Simulation summary

Mn3N [P-6m2], (11-20) surface, 3.8 Å film by r2SCAN (remark: doubtful) -> mean nearest-neighbour distance 2.034 Å, film thickness t from the outermost nuclear positions 2.946 Å, minimum interatomic distance 1.893 Å
Ba4HfZrO8 [Cmmm] by r2SCAN -> heat of formation -3.47 eV atom⁻¹
Ti4Pd2Si3Ge [Amm2] by LDA -> V/N 14.4 Å^3/atom
Mg3La4Co2 [P2/m] by r2SCAN -> heat of formation -0.05 eV atom⁻¹
Sc3HfPd4 [R-3m], (11-20) surface, 9.3 Å film by HSE06 -> computed band gap Eg 0.00 eV
WMoSn [I4/mmm], Mn substituting for Mo, 1 in 10 by r2SCAN -> electronic density of states near the Fermi level (within about 0.4 eV) 0.388 states/eV per atom
Fe2TiO5 [C2/c], Zr at the Ti position (Zr(Ti)), 1 out of 4 by HSE06 (remark: doubtful: it includes the strain energy of another functional's geometry) -> substitutional energy -0.69 eV
Mg4HfZr3Rh4Ga4 [P-43m] by r2SCAN -> electronic density of states near the Fermi level (within about 0.4 eV) 0.417 states/eV per atom, energy relative to the composition-weighted average of MgHfRhGa and MgZrRhGa in their F-43m forms -0.585 meV/atom
Y2Sc2Sb3Te [Cmmm] by HSE06 (remark: doubtful: it includes the strain energy of another functional's geometry) -> energy relative to the composition-weighted average of Sc4Sb3Te and Y4Sb3Te in their Cmmm forms 35.67 meV/atom
GaAl6PAs6 [R3m], neutral P antisite on the Al site (P(Al)) (site 5 of 6), supercell of 42 atoms by r2SCAN -> computed largest eigenvalue gap in the neighborhood of the Fermi level 0.695 eV, computed energy gap between occupied and unoccupied states 0.357 eV
Cs2RhF4Cl2 [I4/mmm], (100) surface, 10.4 Å film by r2SCAN -> largest atomic spin magnetic moment 0.664 Bohr magnetons
Pb2CdSTe2 [P-3m1] by PBEsol -> lowest ω_opt(Γ) (< 0 if imaginary) 48.63 cm^-1
TiS3 [P2_1/m], Co at the Ti position (Co(Ti)), 12.5% Co doping by r2SCAN+rVV10 -> total spin magnetic moment of the cell 1 Bohr magnetons, largest atomic spin magnetic moment 1.178 Bohr magnetons
MgYCu2 [Fm-3m] by SevenNet-l3i5 (machine-learned potential) -> shear modulus (VRH average) 23.79 GPa, Hill-averaged Young's modulus 64.29 GPa, elastic tensor component C11 102.6 GPa, elastic tensor component C12 56.80 GPa, elastic tensor component C44 24.39 GPa, ν_VRH 0.351
CuGePSe [R3m], neutral Se antisite on the Cu site (Se(Cu)), 28-atom host supercell, chemical potentials taken from the elemental phases by PET-OMat-S (machine-learned potential) -> energy of formation 2.17 eV
GeBiTe3 [P-31m], Sb at the Bi position (Sb(Bi)), 1 out of 6 by PET-OMAD-S+D3(BJ) (machine-learned potential) -> substitutional energy 0.34 eV